Calculated properties

At the G₀W₀@r2SCAN + r2SCAN relaxation energies level, interstitial Au in ZrSiO4 (space group I41/amd) (remark: a lower state may be missing; spin-orbit coupling matters here, and is left out; less sure for a partly filled d or f shell; the carriers may be the host's own; the host's gap may be too narrow; not converged with the cell's size; not checked against measurements) shows a (2+/+) level relative to the valence band maximum of 1.76 eV.